When TaSi₂ (P6₂22) (0.2 atomic percent excess tantalum) is calculated with PBEsol + transition-state theory with r²SCAN vibrations (remark: the same calculation in r2SCAN missed its lab check on diffusion in compounds; a lower path may exist), the E_a of the formula-unit net-transport diffusivity (not tracer) at 300 °C, ⊥ c is 2.28 eV, the log10 of the mass-transport (not tracer) diffusion coefficient of whole formula units in cm²/s at 100 °C in the basal plane is -34.9, the log10 of the mass-transport (not tracer) diffusion coefficient of whole formula units in cm²/s at 300 °C in the basal plane is -24.1 and the log10 of the mass-transport (not tracer) diffusion coefficient of whole formula units in cm²/s at 400 °C in the basal plane is -21.2.